DFT results

r2SCAN+rVV10 run on a 4-atom Nb cluster on monolayer 1T-HfS2 (remark: this method missed its lab check; reactions weren't searched for, so a lower one may exist) finished: energy of a form that breaks surface bonds, relative to the lowest intact form = -0.26 eV